Simulation summary

Q: What does r²SCAN+rVV10 give for FeSe3Ta (P21/m, no. 11)?
A: The maximum on-site magnetic moment is 2.71 Bohr magnetons, the magnetisation μ0M is 0.00 T, the modulus of the electron spin polarization P(EF) is 0.00 % and the energy by which FM order is favored over the best competing order is -140 meV per magnetic atom.